Simulation summary

Task: estimate the DFT-r2SCAN result for Fe6ZnGe (P4/mmm).
Answer: lattice constant a 3.640 Å, lattice parameter c 7.259 Å, mass density 8.168 g/cm3, average distance from each atom to its closest neighbor 2.568 Å and average bond length from Zn to its 12 closest atoms 2.569 Å